Relaxed structures from a DFT study of Zn on Ga's site at the Sb core of the 90° Shockley partial in GaSb (F-43m)

They can include metastable forms and reference structures, such as a clean host or a free molecule. Learned potentials proposed many of the starting structures, and made any amorphous part.

The defect in the dipole's cell (Ga287Sb288Zn, charge -1), relaxed in r2SCAN:
576
Lattice="21.2393 -21.3152 0.0118 23.7565 21.3152 -0.032 0 0 17.3492" pbc="T T T"
Sb 22.117 -18.207 0.013
Ga 24.592 -17.311 0.011
Sb 24.486 -14.654 0.008
Sb 16.964 -14.648 0.019
Ga 19.469 -13.757 0.014
Ga 26.952 -13.72 0.001
Sb 11.88 -11.093 0.017
Sb 19.441 -11.092 0.01
Sb 26.919 -11.078 -0.001
Ga 21.948 -10.209 0.006
Sb 29.427 -7.563 -0.005
Sb 21.982 -7.548 0.007
Ga 24.489 -6.657 0.002
Ga 31.918 -6.698 0.017
Ga 9.305 -6.619 0.017
Ga 16.982 -6.646 0
Sb 9.212 -3.955 0.018
Sb 24.608 -3.996 0.002
Sb 31.97 -4.048 0.017
Ga 4.148 -3.102 0.017
Ga 19.654 -3.107 0
Ga 27.118 -3.097 -0.006
Sb 20.009 -0.46 0.001
Ga 1.226 0.449 0.035
Sb 22.852 3.104 -0.003
Sb 38.34 3.065 0.04
Sb 15.516 3.235 -0.001
Ga 25.377 4.01 -0.004
Ga 40.82 4 -0.023
Ga 17.994 4.055 0.001
Sb 33.111 6.595 0.027
Sb 18.066 6.688 0.005
Sb 25.502 6.667 -0.002
Ga 28.027 7.545 0.004
Ga 35.648 7.528 0.023
Ga 20.551 7.565 -0.003
Sb 13.124 10.183 -0.018
Sb 20.575 10.211 0.002
Sb 28.067 10.209 -0.001
Ga 15.608 11.049 0.025
Ga 23.062 11.108 -0.008
Ga 30.586 11.095 0.013
Sb 23.024 13.763 -0.01
Sb 30.557 13.765 -0.005
Ga 18.054 14.578 -0.015
Ga 25.516 14.656 -0.012
Sb 25.409 17.313 -0.019
Ga 20.402 18.185 -0.018
Sb 3.77 -0.447 0.099
Ga 8.599 0.43 0.077
Ga 33.077 3.894 0.104
Sb 15.583 13.685 0.068
Ga 34.47 -3.247 0.191
Ga 14.948 0.675 0.341
Sb 34.99 -0.673 0.708
Ga 12.659 0.662 1.338
Sb 37.638 -0.639 1.918
Sb 13.228 -3.859 2.002
Sb 11.878 3.154 2.022
Sb 30.626 -11.098 2.143
Ga 13.175 -6.548 2.094
Ga 15.857 -3.045 2.142
Sb 31.097 -0.503 2.122
Ga 26.277 0.461 2.093
Ga 42.506 0.478 2.138
Ga 7.029 4.054 2.12
Ga 14.287 4.148 2.132
Ga 9.415 7.59 2.095
Sb 21.652 17.288 2.15
Ga 24.119 18.196 2.147
Sb 18.374 -18.189 2.178
Ga 20.864 -17.299 2.181
Sb 20.746 -14.645 2.176
Sb 28.188 -14.622 2.152
Ga 15.616 -13.8 2.179
Ga 23.237 -13.76 2.173
Sb 15.653 -11.109 2.171
Sb 23.198 -11.103 2.17
Ga 33.125 -10.284 2.159
Ga 10.629 -10.162 2.193
Ga 18.17 -10.208 2.18
Ga 25.686 -10.206 2.171
Sb 33.115 -7.659 2.165
Sb 25.713 -7.554 2.169
Sb 10.635 -7.463 2.18
Sb 18.212 -7.534 2.186
Ga 20.738 -6.658 2.177
Ga 28.206 -6.674 2.161
Sb 5.456 -3.968 2.195
Sb 20.864 -3.994 2.184
Sb 28.3 -4.019 2.162
Ga 38.004 -3.251 2.167
Ga 30.793 -3.156 2.186
Ga 23.391 -3.093 2.168
Ga 7.963 -3.02 2.23
Sb 16.412 -0.43 2.243
Sb 23.726 -0.444 2.151
Ga 18.903 0.447 2.202
Ga 5.082 0.457 2.249
Sb 4.594 3.1 2.168
Sb 19.147 3.102 2.172
Sb 26.634 3.107 2.152
Zn 36.923 3.849 2.16
Ga 21.643 4.001 2.169
Ga 29.207 3.964 2.161
Sb 36.879 6.527 2.153
Sb 29.301 6.64 2.163
Sb 21.764 6.656 2.167
Sb 14.351 6.758 2.168
Ga 31.853 7.497 2.206
Ga 16.846 7.562 2.174
Ga 24.263 7.561 2.167
Sb 16.855 10.194 2.189
Sb 24.306 10.22 2.165
Sb 31.873 10.196 2.178
Ga 19.331 11.089 2.17
Ga 26.813 11.114 2.165
Sb 19.29 13.734 2.169
Sb 26.789 13.777 2.16
Ga 21.764 14.637 2.16
Ga 29.298 14.682 2.167
Sb 23.769 20.854 2.158
Ga 35.588 -6.807 2.277
Sb 34.315 3 2.297
Sb 35.563 -4.178 2.377
Sb 7.674 -0.357 2.414
Ga 33.527 0.475 2.603
Sb 12.669 -0.379 3.87
Ga 12.079 -2.974 4.225
Sb 41.226 -0.465 4.245
Ga 29.868 0.451 4.241
Ga 38.662 0.484 4.214
Ga 10.672 4.107 4.22
Sb 10.655 6.736 4.249
Sb 22.126 -18.204 4.347
Ga 24.6 -17.306 4.349
Sb 16.96 -14.662 4.332
Sb 24.479 -14.657 4.342
Ga 19.467 -13.769 4.341
Ga 26.956 -13.768 4.335
Sb 19.443 -11.105 4.34
Sb 26.905 -11.122 4.334
Ga 29.386 -10.252 4.319
Ga 14.393 -10.16 4.326
Ga 21.95 -10.219 4.339
Sb 21.987 -7.559 4.338
Sb 29.38 -7.62 4.329
Sb 14.411 -7.464 4.303
Ga 31.88 -6.846 4.333
Ga 24.488 -6.658 4.335
Sb 31.882 -4.231 4.33
Sb 24.607 -4.002 4.331
Ga 19.62 -3.085 4.349
Ga 27.111 -3.107 4.327
Sb 27.381 -0.453 4.304
Ga 1.246 0.459 4.326
Sb 15.435 3.1 4.276
Sb 22.867 3.105 4.334
Sb 38.305 3.108 4.281
Sb 8.206 3.228 4.323
Ga 17.921 3.984 4.334
Ga 25.393 4.006 4.325
Ga 40.815 3.985 4.318
Sb 18.035 6.638 4.341
Sb 25.517 6.67 4.328
Ga 20.524 7.532 4.334
Ga 35.651 7.509 4.303
Ga 13.127 7.601 4.335
Ga 28.044 7.558 4.326
Sb 13.118 10.224 4.34
Sb 20.561 10.184 4.333
Sb 28.092 10.233 4.327
Ga 23.047 11.092 4.334
Ga 30.617 11.141 4.336
Sb 23.012 13.748 4.329
Sb 30.623 13.831 4.328
Ga 18.053 14.601 4.347
Ga 25.502 14.641 4.326
Sb 25.385 17.297 4.318
Ga 20.41 18.203 4.314
Sb 11.881 -11.105 4.357
Ga 16.956 -6.607 4.352
Ga 9.39 -6.498 4.357
Sb 39.216 -4.068 4.359
Sb 17.046 -3.935 4.363
Sb 9.413 -3.787 4.359
Ga 4.114 -3.117 4.351
Sb 3.755 -0.458 4.351
Sb 19.989 -0.439 4.423
Ga 15.153 0.429 4.391
Ga 22.538 0.454 4.36
Sb 30.429 3.065 4.362
Ga 33.056 3.884 4.439
Sb 33.106 6.587 4.403
Ga 15.619 11.035 4.366
Sb 15.603 13.661 4.407
Ga 34.29 -3.279 4.542
Ga 8.789 0.661 4.689
Sb 33.798 -0.686 5.057
Ga 11.072 0.651 5.692
Sb 31.151 -0.669 6.26
Sb 37.666 -0.505 6.43
Ga 42.492 0.458 6.417
Sb 11.819 3.141 6.369
Ga 9.427 7.574 6.438
Sb 18.367 -18.204 6.51
Ga 20.859 -17.311 6.518
Sb 20.737 -14.653 6.513
Sb 28.187 -14.613 6.519
Ga 15.7 -13.753 6.501
Ga 23.231 -13.77 6.513
Sb 15.672 -11.079 6.491
Sb 23.188 -11.113 6.511
Sb 30.63 -11.104 6.485
Ga 33.116 -10.25 6.52
Ga 10.627 -10.166 6.521
Ga 18.192 -10.201 6.506
Ga 25.677 -10.221 6.501
Sb 25.696 -7.571 6.506
Sb 33.108 -7.625 6.53
Sb 10.634 -7.469 6.524
Sb 18.229 -7.537 6.502
Ga 20.752 -6.659 6.505
Ga 28.189 -6.71 6.5
Ga 13.17 -6.553 6.492
Sb 28.253 -4.067 6.503
Sb 5.429 -4.004 6.509
Sb 20.877 -4.001 6.501
Sb 13.216 -3.861 6.482
Ga 30.743 -3.269 6.479
Ga 37.961 -3.165 6.509
Ga 23.404 -3.1 6.503
Ga 7.923 -3.048 6.507
Sb 23.751 -0.453 6.516
Ga 26.258 0.478 6.495
Sb 4.595 3.114 6.508
Sb 19.123 3.092 6.507
Sb 26.613 3.121 6.506
Ga 14.303 4.004 6.461
Ga 21.634 3.987 6.499
Ga 29.165 4.003 6.497
Ga 37.074 3.969 6.502
Ga 7.041 4.067 6.519
Sb 21.757 6.648 6.502
Sb 36.949 6.645 6.489
Sb 14.329 6.654 6.482
Sb 29.285 6.668 6.506
Ga 16.815 7.525 6.51
Ga 24.262 7.545 6.497
Ga 31.828 7.538 6.533
Sb 16.842 10.167 6.532
Sb 24.303 10.205 6.499
Sb 31.864 10.222 6.515
Ga 19.325 11.059 6.502
Ga 26.809 11.094 6.496
Sb 19.299 13.704 6.499
Sb 26.777 13.757 6.492
Ga 21.763 14.643 6.496
Ga 29.283 14.652 6.491
Sb 21.656 17.3 6.487
Ga 24.128 18.207 6.487
Sb 23.801 20.868 6.464
Ga 35.595 -6.799 6.58
Sb 35.566 -4.17 6.647
Ga 15.81 -3.005 6.555
Sb 7.335 -0.433 6.612
Ga 4.854 0.452 6.557
Ga 18.674 0.451 6.582
Sb 34.532 3.069 6.623
Sb 16.071 -0.346 6.738
Ga 35.238 0.496 6.938
Sb 11.071 -0.411 8.201
Ga 30.14 0.452 8.544
Sb 14.444 -7.519 8.638
Ga 11.711 -3.003 8.552
Sb 27.552 -0.455 8.596
Sb 41.385 -0.467 8.624
Ga 38.9 0.436 8.55
Sb 30.478 3.094 8.635
Ga 10.687 4.088 8.557
Sb 10.647 6.714 8.606
Ga 13.131 7.556 8.647
Sb 22.125 -18.207 8.687
Ga 24.598 -17.31 8.686
Sb 24.487 -14.653 8.681
Sb 16.971 -14.642 8.68
Ga 19.48 -13.755 8.686
Ga 26.953 -13.719 8.676
Sb 11.883 -11.101 8.693
Sb 19.442 -11.091 8.682
Sb 26.919 -11.077 8.673
Ga 14.406 -10.198 8.665
Ga 21.951 -10.208 8.68
Ga 29.411 -10.208 8.653
Sb 29.427 -7.563 8.669
Sb 21.983 -7.547 8.681
Ga 24.49 -6.656 8.677
Ga 31.918 -6.7 8.691
Ga 9.305 -6.619 8.692
Ga 16.982 -6.648 8.674
Sb 39.207 -4.102 8.653
Sb 9.212 -3.955 8.693
Sb 17.103 -3.986 8.669
Sb 24.61 -3.995 8.677
Sb 31.967 -4.049 8.69
Ga 4.148 -3.103 8.692
Ga 19.654 -3.108 8.675
Ga 27.121 -3.096 8.669
Sb 20.009 -0.461 8.676
Ga 1.23 0.449 8.709
Ga 22.522 0.457 8.659
Sb 8.27 3.109 8.657
Sb 22.851 3.104 8.673
Sb 38.351 3.061 8.679
Sb 15.515 3.235 8.673
Ga 33.088 3.905 8.735
Ga 25.376 4.01 8.673
Ga 40.849 4.012 8.662
Ga 17.993 4.055 8.675
Sb 33.103 6.601 8.696
Sb 18.066 6.688 8.679
Sb 25.501 6.667 8.673
Ga 28.027 7.545 8.676
Ga 35.638 7.514 8.659
Ga 20.55 7.565 8.672
Sb 13.124 10.183 8.657
Sb 20.575 10.211 8.676
Sb 28.066 10.21 8.673
Ga 15.608 11.048 8.7
Ga 23.062 11.108 8.667
Ga 30.585 11.094 8.686
Sb 15.583 13.684 8.742
Sb 23.024 13.763 8.664
Sb 30.557 13.765 8.67
Ga 18.054 14.575 8.659
Ga 25.516 14.656 8.662
Sb 25.41 17.313 8.655
Ga 20.402 18.184 8.657
Sb 3.772 -0.448 8.774
Ga 8.6 0.43 8.751
Ga 34.468 -3.257 8.863
Ga 14.947 0.675 9.015
Sb 34.987 -0.678 9.367
Ga 12.658 0.662 10.013
Sb 37.625 -0.656 10.592
Sb 13.227 -3.861 10.676
Sb 11.877 3.154 10.696
Sb 28.189 -14.622 10.827
Ga 23.243 -13.758 10.847
Sb 15.65 -11.111 10.845
Sb 23.2 -11.102 10.845
Sb 30.626 -11.098 10.818
Ga 33.126 -10.285 10.834
Ga 25.689 -10.204 10.845
Sb 33.114 -7.66 10.84
Sb 25.715 -7.552 10.844
Ga 28.208 -6.672 10.836
Ga 13.174 -6.551 10.768
Sb 28.304 -4.016 10.837
Ga 38.004 -3.27 10.842
Ga 23.391 -3.094 10.842
Ga 15.856 -3.046 10.816
Sb 31.106 -0.495 10.798
Sb 23.728 -0.444 10.826
Ga 26.28 0.461 10.768
Ga 42.51 0.471 10.813
Sb 4.599 3.101 10.843
Sb 19.145 3.102 10.847
Sb 26.638 3.107 10.827
Ga 36.945 3.855 10.841
Ga 21.641 4.001 10.844
Ga 29.213 3.965 10.835
Ga 7.033 4.054 10.795
Ga 14.287 4.148 10.807
Sb 29.3 6.641 10.837
Sb 36.886 6.565 10.83
Sb 21.763 6.656 10.841
Sb 14.351 6.758 10.843
Ga 9.416 7.59 10.77
Ga 16.846 7.562 10.849
Ga 24.262 7.561 10.841
Sb 24.305 10.221 10.84
Ga 19.331 11.088 10.845
Ga 26.812 11.114 10.839
Sb 19.291 13.733 10.843
Sb 26.789 13.777 10.835
Ga 21.765 14.636 10.835
Ga 29.297 14.681 10.842
Sb 21.652 17.288 10.824
Ga 24.121 18.194 10.822
Sb 23.773 20.852 10.833
Sb 18.391 -18.193 10.852
Ga 20.88 -17.296 10.856
Sb 20.751 -14.643 10.851
Ga 15.659 -13.802 10.854
Ga 10.628 -10.167 10.867
Ga 18.174 -10.212 10.855
Sb 10.635 -7.467 10.855
Sb 18.211 -7.537 10.861
Ga 20.738 -6.66 10.852
Sb 5.457 -3.969 10.87
Sb 20.864 -3.996 10.858
Ga 30.798 -3.152 10.862
Ga 7.963 -3.019 10.905
Sb 16.411 -0.431 10.917
Ga 18.902 0.446 10.877
Ga 5.085 0.457 10.924
Ga 31.85 7.499 10.881
Sb 16.854 10.193 10.863
Sb 31.872 10.196 10.853
Ga 35.588 -6.812 10.952
Sb 34.292 3.011 10.968
Sb 35.56 -4.182 11.052
Sb 7.676 -0.356 11.089
Ga 33.555 0.445 11.289
Sb 12.668 -0.379 12.544
Ga 12.079 -2.974 12.9
Sb 41.227 -0.464 12.92
Ga 29.874 0.451 12.918
Ga 38.65 0.452 12.877
Ga 10.673 4.108 12.896
Sb 10.655 6.736 12.924
Sb 22.134 -18.203 13.023
Ga 24.607 -17.305 13.024
Sb 16.968 -14.656 13.02
Sb 24.481 -14.656 13.017
Ga 19.479 -13.766 13.019
Ga 26.958 -13.767 13.01
Sb 11.883 -11.112 13.03
Sb 19.445 -11.104 13.017
Sb 26.906 -11.121 13.009
Ga 29.387 -10.251 12.993
Ga 14.395 -10.164 13.006
Ga 21.953 -10.218 13.014
Sb 21.988 -7.558 13.013
Sb 29.381 -7.619 13.004
Sb 14.41 -7.467 12.977
Ga 31.881 -6.846 13.008
Ga 24.49 -6.657 13.01
Ga 16.956 -6.61 13.028
Ga 9.389 -6.498 13.031
Sb 31.882 -4.23 13.006
Sb 39.217 -4.072 13.036
Sb 24.609 -4.001 13.006
Sb 17.045 -3.936 13.037
Sb 9.413 -3.787 13.033
Ga 4.115 -3.117 13.025
Ga 19.619 -3.086 13.023
Ga 27.114 -3.106 13.002
Sb 3.758 -0.458 13.025
Sb 27.385 -0.452 12.978
Ga 1.249 0.458 13.002
Ga 22.537 0.454 13.033
Sb 15.435 3.1 12.951
Sb 22.866 3.105 13.007
Sb 30.44 3.065 13.034
Sb 38.32 3.095 12.993
Sb 8.207 3.228 12.998
Ga 17.92 3.984 13.009
Ga 25.393 4.006 12.998
Ga 40.845 3.998 12.982
Sb 18.035 6.638 13.016
Sb 25.517 6.67 13.002
Ga 20.524 7.532 13.008
Ga 35.639 7.499 13.019
Ga 13.127 7.601 13.01
Ga 28.043 7.559 13.002
Sb 13.118 10.223 13.015
Sb 20.561 10.184 13.008
Sb 28.091 10.233 13.002
Ga 15.619 11.034 13.041
Ga 23.047 11.092 13.009
Ga 30.616 11.14 13.013
Sb 23.012 13.748 13.004
Sb 30.622 13.831 13.002
Ga 18.054 14.597 13.022
Ga 25.502 14.641 13
Sb 25.386 17.296 12.993
Ga 20.409 18.201 12.988
Sb 19.988 -0.439 13.097
Ga 15.153 0.428 13.065
Sb 33.098 6.589 13.084
Sb 15.603 13.66 13.083
Ga 34.291 -3.282 13.219
Ga 33.072 3.891 13.155
Ga 8.789 0.661 13.364
Sb 33.806 -0.689 13.748
Ga 11.072 0.651 14.367
Sb 31.152 -0.667 14.939
Sb 11.819 3.14 15.044
Sb 37.667 -0.508 15.108
Ga 42.492 0.457 15.096
Ga 14.303 4.004 15.136
Ga 9.427 7.574 15.113
Sb 23.801 20.868 15.137
Sb 18.368 -18.204 15.188
Ga 20.86 -17.31 15.187
Sb 20.737 -14.653 15.194
Sb 28.187 -14.613 15.195
Ga 15.701 -13.752 15.193
Ga 23.232 -13.77 15.189
Sb 15.673 -11.078 15.171
Sb 23.188 -11.113 15.187
Sb 30.63 -11.104 15.16
Ga 33.116 -10.25 15.195
Ga 10.627 -10.165 15.198
Ga 18.192 -10.201 15.184
Ga 25.677 -10.22 15.176
Sb 25.696 -7.571 15.181
Sb 33.109 -7.625 15.205
Sb 10.634 -7.469 15.195
Sb 18.229 -7.537 15.177
Ga 20.752 -6.659 15.18
Ga 28.189 -6.709 15.175
Ga 13.17 -6.553 15.167
Sb 28.254 -4.066 15.178
Sb 5.429 -4.004 15.184
Sb 20.877 -4.001 15.176
Sb 13.216 -3.861 15.156
Ga 30.744 -3.268 15.156
Ga 37.962 -3.167 15.184
Ga 23.404 -3.1 15.177
Ga 7.923 -3.048 15.181
Ga 15.81 -3.005 15.229
Sb 23.751 -0.452 15.189
Ga 4.855 0.452 15.232
Ga 26.258 0.478 15.168
Sb 4.596 3.114 15.185
Sb 19.123 3.092 15.181
Sb 26.615 3.121 15.177
Ga 21.634 3.987 15.172
Ga 29.167 4.003 15.172
Ga 37.076 3.972 15.224
Ga 7.041 4.067 15.195
Sb 21.757 6.648 15.176
Sb 36.95 6.646 15.189
Sb 14.329 6.654 15.158
Sb 29.285 6.667 15.181
Ga 16.815 7.526 15.185
Ga 24.262 7.545 15.171
Ga 31.828 7.536 15.225
Sb 16.842 10.167 15.207
Sb 24.302 10.205 15.173
Sb 31.864 10.221 15.19
Ga 19.326 11.059 15.177
Ga 26.809 11.094 15.172
Sb 19.299 13.704 15.175
Sb 26.777 13.757 15.167
Ga 21.763 14.643 15.17
Ga 29.283 14.652 15.165
Sb 21.656 17.3 15.162
Ga 24.127 18.207 15.161
Ga 35.595 -6.799 15.256
Sb 35.566 -4.17 15.326
Sb 7.335 -0.433 15.287
Ga 18.674 0.451 15.256
Sb 34.533 3.072 15.328
Sb 16.071 -0.346 15.413
Ga 35.244 0.497 15.631
Sb 11.071 -0.411 16.876
Ga 11.711 -3.003 17.226
Ga 30.132 0.454 17.223
Ga 38.908 0.465 17.213
Ga 10.686 4.087 17.232
Ga 14.405 -10.194 17.345
Ga 29.41 -10.208 17.328
Sb 14.445 -7.516 17.313
Sb 39.206 -4.099 17.331
Sb 17.104 -3.984 17.343
Sb 27.547 -0.456 17.27
Sb 41.382 -0.469 17.299
Ga 22.522 0.457 17.333
Sb 8.269 3.108 17.332
Sb 30.47 3.094 17.309
Sb 10.647 6.714 17.281
Ga 13.131 7.557 17.322
